DFT results

Task: estimate the r²SCAN+U result for K5V10O4F17 (space group Cmmm).
Answer: density 3.76 g/cm^3 and ΔE vs. competing phases 122 meV atom⁻¹

Task: estimate the r²SCAN+rVV10 result for Lu2HgSe4 (space group P2/m).
Answer: density 7.46 g/cm^3, ΔE vs. competing phases 95 meV atom⁻¹ and cohesive energy of the solid 4.42 eV per atom

Q: What does r2SCAN give for Na4(CO3)F2 (space group C2)?
A: The density is 2.55 g/cm^3, the ΔE vs. competing phases is 45 meV atom⁻¹ and the cohesive energy of the solid is 4.48 eV per atom.

Q: What does r²SCAN+rVV10 give for Li2Ba2BeAs4 (space group Ibam)?
A: The density is 4.93 g/cm^3 and the cohesive energy of the solid is 3.55 eV per atom.

Q: What does r²SCAN+U give for calcite-type ZnCO3?
A: The density is 4.46 g/cm^3 and the ΔE vs. competing phases is -101 meV atom⁻¹.
Experiment gives it a density of 4.4 g/cm³ (hexagonal, 293 K).

Task: estimate the r2SCAN result for Mg2Ni3GaO8 (space group Imm2).
Answer: density 5.13 g/cm^3, cohesive energy of the solid 4.85 eV per atom and N(EF) 0.20 per eV per atom

Task: estimate the r2SCAN result for Na2CdGe (space group Cmcm).
Answer: density 3.78 g/cm^3, cohesive energy of the solid 1.95 eV per atom and N(EF) 0.09 per eV per atom

Q: What does r²SCAN+U give for BaCo2O4 (space group C2)?
A: The density is 4.79 g/cm^3.